First-principles data

When the (0001) surface of NaPt3B (P6/mmm) (ending in 3 Pt over NaB2) is calculated with r2SCAN, the vacuum work function is 5.29 eV.